Formula, System, Functional, Remark, Quadrupole coupling C_Q of ¹⁷O [MHz]
"gallium zinc oxide (amorphous, 1 Ga per 2 Zn)", "O atom (bonded to 2 Ga and 2 Zn; to 2 Ga and 1 Zn without the defect; 3.15 Å from the defect) at an O vacancy (charge 0; the missing O was bonded to 2 Ga and 1 Zn; nearest metals Ga at 1.6 Å, Ga at 1.6 Å, Zn at 2.9 Å, Zn at 3.4 Å and Zn at 3.4 Å)", HSE06 on r²SCAN geometries, such values missed their lab check; a learned potential made the glass; includes a lasting rearrangement of the glass, -3.37